Computed values

According to PBEsol with a finer k-mesh on r2SCAN+rVV10 geometries, a wurtzite Al₀.₇₅Sc₀.₂₅N(0001) film sandwiched between Ta-terminated TaC(111) electrodes under short-circuit conditions (8 cation planes thick, ordered alloy with zigzag chains of the rarer cation, rock-salt TaC strained to fit the film, abrupt single-domain model) (remark: the same calculation in r2SCAN+rVV10 missed its lab check; includes any change in the interface's bonding) has a ΔΦ_B for electrons (P away from electrode − P toward electrode) of 0.85 eV.